Simulation summary

With RPBE on r²SCAN geometries, we obtain for Ru solute in hexagonal N1 Ta1 (P-62m) (chemical-potential range limited by precipitation of the pure elements or by vacancies forming spontaneously, without other compounds as competing phases) (remark: the same calculation in r2SCAN missed its lab check; may not be converged with the cell's size; this route is in doubt) an activation energy for Ta-vacancy-mediated diffusion at equilibrium under Ta-rich conditions, referenced to the most stable site of 5.34 eV and an equilibrium E_a for Ta-vacancy-assisted diffusion from the ground-state site, N-rich of 3.37 eV.